First-principles data

Crystal, Space group, System, Functional, Result
InGaSe2, "P-3m1, #164", -, GW (G₀W₀@PBE), calculated energy gap 1.16 eV
Ti2CN, "P4/mmm, #123", -, LDA (VWN), total DOS at the Fermi energy 0.314 states/eV per atom; average band velocity magnitude at EF 6.021 10⁵ m/s
Nb3MoCN3, "Pmm2, #25", -, DFT (r2SCAN), formation enthalpy -0.85 eV per atom
Ba2SnTiO6, "P4/mmm, #123", -, hybrid DFT (HSE06), calculated energy gap 3.13 eV
W2Mo2S7Se, "Pm, #6", -, r²SCAN+D3(BJ), a-axis lattice constant 5.516 angstrom; lattice parameter b 3.185 angstrom; unit-cell parameter c 12.46 angstrom; density ρ 6.544 g cm⁻³; avg. NN distance rNN 2.410 angstrom; lattice angle β of the conventional cell 90.03 deg
NaMnGeO4, "Cmcm, #63", -, PBE+U, formation enthalpy -2.03 eV per atom
BeCd2HgS4, "Pm, #6", -, DFT (PBE), average first-shell bond length around the S site 2.406 angstrom
LaFe2BiO6, "R32, #155", -, CHGNet 0.3.0 (machine-learned potential), B0 128 GPa
ZrReS4, P-6m2, -, vdW-DF, formation enthalpy -1.07 eV per atom
In3ScO6, "R3, #146", -, SevenNet-0 (machine-learned potential), elastic modulus C44 56.28 GPa; Voigt-Reuss-Hill Poisson ratio ν_VRH 0.338; polycrystalline P-wave velocity 6.096 km/s; transverse sound velocity vt of the polycrystalline aggregate 3.014 km/s; Debye temperature ΘD from the average sound velocity 428.7 K
Ge3Si3N8, "R-3m, #166", (0001) plane strained biaxially by +1%, DFT (PBE), hole eff. mass (directional harmonic avg.) 0.656 m0; ΔE vs. the undeformed cell 3.421 meV/atom; mean in-plane stress (negative in compression) 6.411 GPa
Cs2CaCl4, "I4/mmm, #139", -, DFT (PBE), calculated minimum vertical band gap 5.371 eV
LiPb2O6I, "Fm-3m, #225", -, DFT (PBE), electron effective mass 0.88 m0
WMoS4, "P-6m2, #187", pressurized to 4 GPa, PBE+D3(BJ), a-axis lattice constant 3.118 angstrom; unit-cell parameter c 11.65 angstrom; density ρ 6.907 g cm⁻³; avg. NN distance rNN 2.391 angstrom; minimum first-shell distance around W 2.395 angstrom; maximum first-shell bond length around tungsten 2.395 angstrom
Cd4SSe2Te, "P4mm, #99", -, PW91, calculated energy gap 0.00 eV
FeCr2O4, Fd-3m, -, DFT (PBE), max. atomic spin moment ms 3.329 μ_B